Simulation summary

[HSE06 on r2SCAN geometries] non-crystalline In–Ga–Zn oxide with [In]:[Ga]:[Zn] = 3:1:2, O atom (bonded to 2 In, 1 Ga and 1 Zn; to 1 In, 1 Ga and 1 Zn without the defect; 3.07 Å from the defect) at an O vacancy (charge +2; the missing O was bonded to 2 In and 1 Ga; nearest metals In at 2.2 Å, In at 2.5 Å, Ga at 3.0 Å, Ga at 3.1 Å and In at 3.3 Å) (remark: such values missed their lab check; a learned potential made the glass; includes a lasting rearrangement of the glass; the sign means little, as η is near 1): quadrupole coupling C_Q of ¹⁷O = -2.06 MHz
[LAK on r2SCAN geometries] non-crystalline In–Ga–Zn oxide with [In]:[Ga]:[Zn] = 2:1:1, O atom (bonded to 2 In and 1 Ga; 3.69 Å from the defect) at an O vacancy holding one H (charge +1; as H on metal; the missing O was bonded to 1 Ga and 2 Zn; nearest metals Ga at 1.9 Å, Zn at 2.0 Å, Zn at 2.8 Å, Zn at 3.0 Å and Zn at 3.3 Å) (remark: such values missed their lab check; a learned potential made the glass): quadrupole coupling C_Q of ¹⁷O = 4.44 MHz
[HSE06 on r2SCAN geometries] non-crystalline In–Ga–Zn oxide with [In]:[Ga]:[Zn] = 1:3:2, O atom (bonded to 2 Ga and 1 Zn at 1.82 to 2.02 Å), non-defective cell, melt-quench realization 5 (remark: such values missed their lab check; a learned potential made the glass): quadrupole coupling C_Q of ¹⁷O = 4.18 MHz
[DFT-r2SCAN] non-crystalline In–Ga–Zn oxide with [In]:[Ga]:[Zn] = 2:1:2, O atom (bonded to 2 In and 2 Ga; 2.94 Å from the defect) at an O vacancy holding two H (charge +2; as one H on metal and a hydroxyl; the missing O was bonded to 1 In, 1 Ga and 2 Zn; nearest metals Zn at 1.8 Å, Zn at 2.0 Å, Ga at 2.2 Å, In at 2.9 Å and Zn at 3.3 Å) (remark: such values missed their lab check; a learned potential made the glass; the sign means little, as η is near 1): quadrupole coupling C_Q of ¹⁷O = -1.22 MHz, field-gradient asymmetry η = 0.93
[LAK on r2SCAN geometries] a-In-Zn-O (cation ratio In:Zn = 1:3), O atom (bonded to 4 Zn; to 3 Zn without the defect; 2.55 Å from the defect) at an O vacancy holding one H (charge -1; as H on metal; the missing O was bonded to 1 In and 3 Zn; nearest metals Zn at 1.5 Å, Zn at 1.8 Å, In at 2.0 Å, Zn at 2.5 Å and Zn at 3.1 Å) (remark: such values missed their lab check; a learned potential made the glass; it may ionize in a larger cell; metals trap two of the electrons, and in HSE06 such forms are almost never as stable as charge +1): quadrupole coupling C_Q of ¹⁷O = 3.67 MHz
[DFT-r2SCAN] amorphous In-Ga-Zn oxide (In:Ga:Zn = 3:1:1), O atom (bonded to 2 In and 1 Ga; 3.55 Å from the defect) at interstitial H (charge -1; as H on metal; nearest metals In at 1.8 Å, In at 2.2 Å, Ga at 2.9 Å, In at 3.0 Å and Zn at 3.7 Å) (remark: such values missed their lab check; a learned potential made the glass; usually not the lowest form at this charge; includes a lasting rearrangement of the glass): quadrupole coupling C_Q of ¹⁷O = 4.50 MHz, field-gradient asymmetry η = 0.67
[HSE06 on r2SCAN geometries] amorphous InGaZnO4, O atom (bonded to 1 In and 2 Ga; 2.49 Å from the defect) at interstitial H (charge -1; as H on metal; nearest metals Ga at 1.9 Å, In at 1.9 Å, Ga at 3.2 Å, Ga at 3.2 Å and Ga at 3.4 Å) (remark: such values missed their lab check; a learned potential made the glass; usually not the lowest form at this charge; includes a lasting rearrangement of the glass): quadrupole coupling C_Q of ¹⁷O = 4.70 MHz
[DFT-r2SCAN] non-crystalline In–Ga–Zn oxide with [In]:[Ga]:[Zn] = 5:1:3, O atom (bonded to 2 In and 2 Zn; 3.48 Å from the defect) at interstitial H (charge -1; as a hydroxyl; nearest metals In at 2.4 Å, In at 2.6 Å, In at 2.6 Å, Ga at 2.7 Å and In at 3.0 Å) (remark: such values missed their lab check; a learned potential made the glass; the structure isn't a minimum in HSE06; it may ionize in a larger cell; metals trap two of the electrons, and in HSE06 such forms are almost never as stable as charge +1): quadrupole coupling C_Q of ¹⁷O = 3.35 MHz, field-gradient asymmetry η = 0.65